With SCAN+rVV10, we obtain for a Zr-for-Ti substitution in Ti2In5 in P4/mbm (25% Zr doping) a density of states within about 0.4 eV of the Fermi level of 0.598 states/eV per atom.

Calculations on a neutral vacancy on the Ti sublattice in MgTiPt6 in P4/mmm (calculated in a cell of 32 atoms) with DFT-PBEsol yield a density of states within about 0.4 eV of the Fermi level of 0.708 states/eV per atom.

Calculations on a neutral Co antisite on the In site (next to 1 Co, 4 Hf, 5 In and 2 Zr) in Hf2Zr2Co2In5 in P2/m (calculated in a cell of 33 atoms) with DFT-HSE06 (remark: doubtful: the cells may be in different spin or electronic states, so their differences needn't come from the stated change) yield a density of states within about 0.4 eV of the Fermi level of 0.382 states/eV per atom.

Calculations on a neutral vacancy on the La sublattice in La2PdNi3As4 in P-4m2 (calculated in a cell of 30 atoms) with DFT-r2SCAN yield a density of states within about 0.4 eV of the Fermi level of 0.551 states/eV per atom.

With DFT-PBEsol, we obtain for a Pb-for-Zr substitution in Zr2GaN in P63/mmc (1 in every 16 substituted) a density of states within about 0.4 eV of the Fermi level of 0.393 states/eV per atom.

With DFT-r2SCAN, we obtain for Mg3Y3PdGa2 in P31m a density of states within about 0.4 eV of the Fermi level of 0.670 states/eV per atom.

With DFT-r2SCAN, we obtain for a neutral C interstitial in Mg2NiIn8 in P4/mmm (33-atom cell) a density of states within about 0.4 eV of the Fermi level of 0.391 states/eV per atom.

Calculations on a neutral vacancy on the Al sublattice (8-fold site) in Ti2CoCuAl4 in R-3m (calculated in a cell of 32 atoms) with DFT-PBEsol yield a density of states within about 0.4 eV of the Fermi level of 0.721 states/eV per atom, a spin polarisation near the Fermi level of 9.76 %, a net spin moment of the cell of 2.148 μB and a largest spin moment on one atom of 0.559 μB.